## ScYCs2Se4 (space group P-3m1, no. 164), +2.4% (11-20) biaxial strain
LDA results
calculated minimum vertical band gap: 1.797 eV

## AsS2 (space group C2/m, no. 12)
B3PW91 results
calculated minimum vertical band gap: 2.631 eV